Simulation summary

N on O's site near the interface of SiO2 on Si(001) (at a depth of 5.5 Å in amorphous SiO2 from interface 2, 2-fold coordinated by Si) was studied in TASK (remark: one site in one model; one charge is only metastable; the same calculation in HSE06 missed its lab check), where its 0/-1 CTL with respect to the VBM of Si equals -0.41 eV. Within HISS, V_O–N complex near the a-HfO2/a-SiO2 interface (within non-crystalline HfO2, 2.7 Å from interface no. 1) (remark: one site in one model; the passivant doesn't stay bonded at the defect; the defect moves or rebonds away from this site; includes a wider rearrangement of the stack; the same calculation in HSE06 missed its lab check) is found to have a defect level (+5/+4) above EV of a-HfO2 of 1.29 eV. Within DFT (r2SCAN), N on As's site next to Se on As's site in zinc-blende GaAs in F-43m (charge +1, Cs symmetry, atom: the defect's N, with 4 Ga as neighbours) is found to have an Einstein frequency along the stiffest axis (all other atoms fixed) of 464 cm-1, an Einstein wavenumber along the intermediate principal axis (all other atoms fixed) of 435 cm-1 and a lowest principal Einstein frequency of the atom with the rest of the lattice held fixed of 421 cm-1. The Ca_Al-F_O associate in α-Al2O3 in R-3c (charge +2, spin 1, about C1 symmetry, nucleus: O with 4 Al at 1.88 to 2.15 Å and 1 O at 2.13 Å, with the most spin) was studied in r²SCAN on HSE06 geometries (remark: in a test radical the isotropic part was over 25% off the all-electron value), where its ¹⁷O isotropic hyperfine coupling constant equals -38.0 MHz and its ¹⁷O dipolar hyperfine coupling T (A∥ = a_iso + 2T) equals -36.0 MHz.